crystal  space group  case  theory  remark  total magnetic moment per cell [μ_B]  largest on-site spin moment [μ_B]
trigonal Ge  P-3m1, trigonal  substitutional vanadium, sublattice concentration 1/36  r2SCAN  doubtful: the moment doesn't fit the electron count, so bands are partly filled on this k-mesh  2.5  2.082
rhombohedral NaRhSe2  R-3m, rhombohedral  neutral Rh on the Na site, 28 atoms per supercell  vdW-DF2  -  1.998  1.142
monoclinic Ca5As4P4  C2/m, monoclinic  Sn at the As position, sublattice concentration 1/8  r2SCAN+D3(BJ)-ATM  doubtful: the moment doesn't fit the electron count, so bands are partly filled on this k-mesh  0.778  0.148
monoclinic TiSi4C5  Cm, monoclinic  neutral Si vacancy defect (site 4 of 4), 30 atoms per supercell  PBEsol  doubtful: the moment doesn't fit the electron count, so bands are partly filled on this k-mesh  0.709  0.177
Eu3B2O6  R-3c  Be substituting for B, 1 in 8  r2SCAN  -  83  6.760
monoclinic In2Si2O7  C2/m, monoclinic  As at the O position (site 3 of 3), sublattice concentration 1/28  BEEF-vdW  -  1  0.350
rhombohedral Cd2Zn2SSe3  R3m, rhombohedral  As at the Se position (next to 4 Zn), sublattice concentration 1/12  HSE06  doubtful  0.000  0.000
hexagonal BaSn3O4  P-62c, hexagonal  Bi at the Sn position, sublattice concentration 1/12  PBEsol  doubtful: the moment doesn't fit the electron count, so bands are partly filled on this k-mesh  0.571  0.052